Simulation summary

| crystal | space group | system | functional | remark | surface energy [J/m²] | lab value |
|---|---|---|---|---|---|---|
| ordered Sc₀.₅Al₀.₅N | R-3m, rhombohedral | (10-10)-oriented surface, 4.4 Å slab | DFT-PBEsol | doubtful: it includes the strain energy of another functional's geometry | 3.03 | - |
| SiO2 | Cc | (010) surface, 4.4 Å film | MACE-MPA-0 (machine-learned potential) | - | 0.57 | SiO2 (phase not stated): mean surface energy = 0.287 J/m² |